DFT results

Calculations on cubic neptunium nitride NpN₂ [Fm3̄m] with r²SCAN yield a Debye temperature from elastic wave velocities of 430.5 K.

With HSE06, we obtain for orthorhombic niobium molybdenum telluride NbMoTe₄ [Amm2] a density of states N(E) averaged over approximately EF ± 0.2 eV of 0.379 states/eV per atom.

With WC, we obtain for monoclinic ordered Sc₄CNSe₁.₅S₀.₅ [C2/m] a density of states N(E) averaged over approximately EF ± 0.4 eV of 0.281 states/eV per atom.

Calculations on cubic CrMn₂Co intermetallic [Fm3̄m] ((110) biaxial strain, ε = +1.6%) with r²SCAN yield a net magnetization of 2.80 μB/atom.